Computed values

Formula, Space group, System, Functional, Result
orthorhombic Cs1 F3 Na2 (010) surface, No. 71, 6.9 Å slab, LDA, E_vac − E_CBM 1.45 eV
hexagonal S2 Ti1, No. 186, "2D sheet, 5 ML", HSE06+D3, nearest-neighbor distance averaged over all atoms 2.407 Å; vertical distance between the top and bottom atoms 26.82 Å; average interlayer distance d 6.004 Å
tetragonal Ga1 Ni1 Sc2 (110) surface, No. 123, 9.1 Å slab, PBEsol, surface energy γ 1.44 J m⁻²
triclinic C3 Cu2 S3, No. 2, "B_C (site 3 of 3), 1 out of 12", r2SCAN+rVV10, electronic density of states near the Fermi level (within about 0.4 eV) 0.234 states/eV per atom
orthorhombic N1 Se1 Ti3 (110) surface, No. 63, 12.2 Å slab, r2SCAN, nearest-neighbor distance averaged over all atoms 2.142 Å; extent of the slab's atomic coordinates along the surface normal 11.53 Å; shortest nearest-neighbor distance 1.970 Å
monoclinic Cl1 I1 P1 Sb1 Sr4, No. 10, -, PET-MAD-S 1.6 (machine-learned potential), G_VRH 16.13 GPa; modulus of elasticity (Hill average) 40.51 GPa; highest zone-center phonon frequency of the computed cell 225.2 1/cm; polycrystalline Poisson's ratio ν (Hill average) 0.256; longitudinal acoustic velocity (polycrystalline average) 3.550 km s⁻¹; S-wave velocity of the polycrystalline material 2.034 km s⁻¹
monoclinic Sb1 Se1 Te1, No. 12, "Pb_Sb, 1 out of 12", r2SCAN, calculated energy of the lowest unoccupied state relative to the highest occupied state 0.000 eV
tetragonal Mn1 Sc2 Si2 Ti1 (001) surface, No. 115, 21.1 Å slab, PBEsol+DMFT, calculated electronic band gap 0.00 eV
monoclinic Co4 Ir1 Pt1, No. 5, -, MACE-MPA-0 (machine-learned potential), average volume per atom 12.6 Å³/atom
rhombohedral Ba1 Ca2 In2 Mg2, No. 166, "Ge_In, 1 out of 8", HSE06, electronic density of states near the Fermi level (within about 0.4 eV) 0.350 states/eV per atom
orthorhombic Au1 Ni1 Sb10 Sn8, No. 65, -, PBEsol, electronic density of states near the Fermi level (within about 0.4 eV) 0.551 states/eV per atom; G_VRH 21.28 GPa; modulus of elasticity (Hill average) 57.30 GPa; polycrystalline Poisson's ratio ν (Hill average) 0.346; longitudinal acoustic velocity (polycrystalline average) 3.457 km s⁻¹; S-wave velocity of the polycrystalline material 1.676 km s⁻¹
LiBaBiI6, P312, -, SevenNet-l3i5 (machine-learned potential), G_VRH 4.90 GPa; modulus of elasticity (Hill average) 13.04 GPa; elastic stiffness coefficient c11 21.80 GPa; elastic stiffness coefficient c12 11.10 GPa; elastic stiffness coefficient c13 9.63 GPa; elastic stiffness coefficient c33 14.74 GPa